Compound, Symmetry, System, Functional, Remark, Result
tantalum heminitride (Ta2N), P-3m1, "randomly distributed substitutional H on N sites, 9% of N sites, equivalent to 3.0 per 100 total lattice sites", LDA on PBEsol geometries, -, density of states at the Fermi level 0.41 states/(eV atom)
MoSi2, I4/mmm, "free-standing 0.78 nm thick (001) film, 6 atomic layers, both faces Si-terminated and cut 1.29 Å above the next Mo layer", DFT (r2SCAN), -, density of states at the Fermi level 0.289 states/(eV atom)
tantalum(IV) carbide (TaC), Fm-3m, "randomly distributed substitutional Si on Ta sites, 6% of Ta sites, equivalent to 2.9 per 100 total lattice sites", LDA on PBEsol geometries, -, density of states at the Fermi level 0.28 states/(eV atom)
a-Ru80N20, -, rapidly cooled from the liquid state, LDA on PBEsol geometries, a learned potential made the glass, density of states at the Fermi level 0.87 states/(eV atom)
dimolybdenum nitride (Mo2N), I41/amd, "unsupported Ø 0.55 nm nanowire with [110] axial orientation, made, modeled as a periodic Mo8N4 cell of 12 atoms", RPBE on rescaled r²SCAN geometries, "partly reconstructed from the ideal cut; functionals differ widely on its moments; its moments gain little, and may vanish with more k-points", "density of states at the Fermi level (broadened, with the Fermi level inside its gap) 0.256 states/(eV atom)"
AlIr, Pm-3m, "freestanding 0.64 nm (110) film, 3 layers of atoms, upper face decorated with ordered oxygen adatoms at an areal density of 7.9 nm⁻²", PBEsol on rescaled r²SCAN geometries, -, density of states at the Fermi level (per atom of the conductor) 0.453 states/(eV atom)
titanium monosilicide (TiSi), Pnma, "random vacancies on the Si sublattice, 24% of Si sites, equivalent to 12.0 per 100 total lattice sites", LDA on PBEsol geometries, "the lattice partly rebuilt itself on relaxing; a cell changed shape, which a film might not allow; not fully relaxed", density of states at the Fermi level 0.87 states/(eV atom)
TiAl2, Cmmm, "randomly distributed substitutional Ti on Al sites, 9% of Al sites, equivalent to 6.2 per 100 total lattice sites", LDA on PBEsol geometries, "run without spin, though such a defect may be magnetic", density of states at the Fermi level 0.67 states/(eV atom)
titanium(III) nitride (TiN), Fm-3m, "random vacancies on the Ti sublattice, 24% of Ti sites, equivalent to 12.0 per 100 total lattice sites", LDA on PBEsol geometries, -, density of states at the Fermi level 0.11 states/(eV atom)
TiAl, P4/mmm, "free-standing 0.23 nm thick (111) film, indices of the four-atom cell, 1 atomic layer", RPBE on rescaled r²SCAN geometries, -, density of states at the Fermi level 1.16 states/(eV atom)
elemental rhodium (Rh), Fm-3m, "freestanding 1.33 nm (100) film, 7 ML thick", RPBE on rescaled r²SCAN geometries, -, density of states at the Fermi level 1.45 states/(eV atom)
ditungsten nitride (W2N), I41/amd, "random vacancies on the W sublattice, 5% of W sites, equivalent to 3.1 per 100 total lattice sites", DFT-PBEsol, -, density of states at the Fermi level 0.47 states/(eV atom)
rhodium aluminide (RhAl), Pm-3m, "H atoms randomly occupying interstitial sites, 2.8 defects per 100 lattice sites", DFT-PBEsol, -, density of states at the Fermi level 0.34 states/(eV atom)
nickel monoaluminide (NiAl), Pm-3m, "unsupported Ø 0.65 nm nanowire with [111] axial orientation, made, modeled as a periodic Al7Ni7 cell of 14 atoms", RPBE on rescaled r²SCAN geometries, -, density of states at the Fermi level 0.540 states/(eV atom)
elemental tantalum (Ta), Im-3m, "freestanding 0.7 nm (110) film, 3 ML thick", PBEsol on rescaled r²SCAN geometries, -, density of states at the Fermi level 1.24 states/(eV atom)
cobalt monoaluminide (CoAl), Pm-3m, "freestanding 0.8 nm (110) film, 4 layers of atoms, upper face decorated with ordered nitrogen adatoms at an areal density of 8.9 nm⁻²", r²SCAN on rescaled PBEsol geometries, -, density of states at the Fermi level (per atom of the conductor) 0.648 states/(eV atom)